Simulation summary

## tetragonal ordered LiI$_{0.5}$Cl$_{0.5}$ in P4/mmm, tetragonal
DFT-PBEsol results
remark: doubtful: the cell and its end members may not have kept one structure
mixing enthalpy with respect to Fm$\bar{3}$m LiCl and Fm$\bar{3}$m LiI: 79.81 meV per atom